Computed values

At the PBEsol ΔSCF on r2SCAN+rVV10 geometries level, a surface Hf atom (bonded to 6 O and N; 1.6 Å below the surface's top heavy atom; one of 4 alike) of monoclinic HfO2(001) after amination, with bridge-bonded NH2 at 3.8 nm⁻² and bridge-bonded OH at 3.8 nm⁻² (remark: its lab check passed, but had no case like this; the surface is metastable, as it has a lower form; its calibration, in a metal, may not carry over; less sure for a transition metal in a compound) shows a Hf 4f7/2 XPS binding energy on the vacuum scale with single-line experimental calibration of 20.43 eV.